Calculated properties

[PBEsol] Ti₂CoCu₃Al₂ [No. 6], Al-site In (5-fold site), 12.5% In doping: electronic DOS in a window of about ±0.4 eV centered on the Fermi energy = 0.690 states/eV per atom
[GAM] Ba₃AlO₅ [No. 140]: electronic DOS in a window of about ±0.4 eV centered on the Fermi energy = 0.866 states/eV per atom
[HSE06] Co₇Ge₂Si₂ [No. 156], neutral interstitial O, supercell size: 33 atoms: electronic DOS in a window of about ±0.4 eV centered on the Fermi energy = 0.184 states/eV per atom, degree of spin polarisation around E_F = 13.26 %, total spin moment per cell = 27.44 μB, largest single-site spin moment (m_max) = 1.841 μB
[MS-B86bl] TiTaNbC₃ [No. 156], neutral Ta vacancy (site 1 of 2), supercell size: 48 atoms: electronic DOS in a window of about ±0.4 eV centered on the Fermi energy = 0.282 states/eV per atom
[rev-vdW-DF2] La2Pt6PdB [R-3m], Ga substituting for Pt, 1 in 24: electronic DOS in a window of about ±0.4 eV centered on the Fermi energy = 0.470 states/eV per atom
[r²SCAN] Ag2GaAl6 [C2/m], neutral N interstitial, 27-atom cell: electronic DOS in a window of about ±0.4 eV centered on the Fermi energy = 0.351 states/eV per atom
[HSE06] BaIrIn₄ [No. 51]: electronic DOS in a window of about ±0.4 eV centered on the Fermi energy = 0.301 states/eV per atom
[r²SCAN] ScZr₄N [No. 2], neutral Zr vacancy (14-fold site), supercell size: 36 atoms: electronic DOS in a window of about ±0.4 eV centered on the Fermi energy = 0.938 states/eV per atom
[SOGGA11] MoN [No. 156], N-site Br, on 1 of 18 sublattice sites: electronic DOS in a window of about ±0.4 eV centered on the Fermi energy = 0.561 states/eV per atom
[r²SCAN] Mg₂CoAl₃ [No. 194]: electronic DOS in a window of about ±0.4 eV centered on the Fermi energy = 0.486 states/eV per atom
[r²SCAN] W₃O₈ [No. 13], W-site Ta (site 1 of 2), 8.33% Ta doping (remark: doubtful: the average over energy may be far from the value at the Fermi level itself, and can even change the other way): electronic DOS in a window of about ±0.4 eV centered on the Fermi energy = 0.373 states/eV per atom
[PBEsol] Ca₂AgCu₄As₃ [No. 21], As-site Si (4-fold site), on 1 of 9 sublattice sites: electronic DOS in a window of about ±0.4 eV centered on the Fermi energy = 0.316 states/eV per atom
[LDA] Ag₂SnGeTe₄ [No. 42]: electronic DOS in a window of about ±0.4 eV centered on the Fermi energy = 0.224 states/eV per atom
[LDA] Y₂ZrP₃ [No. 139], neutral P interstitial, supercell size: 30 atoms: electronic DOS in a window of about ±0.4 eV centered on the Fermi energy = 0.257 states/eV per atom
[LDA] WZn6 [Fm-3m], Ta substituting for W, 1 in 4: electronic DOS in a window of about ±0.4 eV centered on the Fermi energy = 0.595 states/eV per atom
[HSEsol] WSnS₄ [No. 1]: electronic DOS in a window of about ±0.4 eV centered on the Fermi energy = 0.277 states/eV per atom
[r²SCAN+rVV10] Mg₂NiSi(101̄0) surface [No. 194], 7.1 Å slab: electronic DOS in a window of about ±0.4 eV centered on the Fermi energy = 0.415 states/eV per atom
[PBEsol] Fe₃O₄ [No. 141], Fe-site Sn (4-fold site), on 1 of 12 sublattice sites (remark: doubtful: the cells may be in different spin or electronic states, so their differences needn't come from the stated change): electronic DOS in a window of about ±0.4 eV centered on the Fermi energy = 0.834 states/eV per atom, degree of spin polarisation around E_F = -36.78 %, total spin moment per cell = 48.86 μB, largest single-site spin moment (m_max) = 3.719 μB
[HSE06] Cr3HfTi2N6 [P3m1], Mn substituting for Cr (site 1 of 3), 1 in 12 (remark: doubtful: the cell isn't fully relaxed): electronic DOS in a window of about ±0.4 eV centered on the Fermi energy = 0.174 states/eV per atom, degree of spin polarisation around E_F = -11.51 %, total spin moment per cell = 33.44 μB, largest single-site spin moment (m_max) = 4.184 μB
[PBEsol] Sr₂Ag₃InBi₄ [No. 21]: electronic DOS in a window of about ±0.4 eV centered on the Fermi energy = 0.307 states/eV per atom
[PBEsol] La7Ir3 [P63mc], neutral La vacancy (site 3 of 3), 40-atom cell: electronic DOS in a window of about ±0.4 eV centered on the Fermi energy = 1.039 states/eV per atom
[vdW-DF] VNbO₄ [No. 113]: electronic DOS in a window of about ±0.4 eV centered on the Fermi energy = 0.397 states/eV per atom, degree of spin polarisation around E_F = 97.53 %, largest single-site spin moment (m_max) = 1.719 μB
[PBEsol] Rh₂Zn₄GeSi [No. 187]: electronic DOS in a window of about ±0.4 eV centered on the Fermi energy = 0.203 states/eV per atom
[vdW-DF2] MnFe2PtNi12 [I4/mmm], neutral Mn-on-Ni antisite (next to 4 Fe and 8 Ni), 32-atom cell: electronic DOS in a window of about ±0.4 eV centered on the Fermi energy = 1.138 states/eV per atom, degree of spin polarisation around E_F = -25.07 %, total spin moment per cell = 33.89 μB, largest single-site spin moment (m_max) = 3.356 μB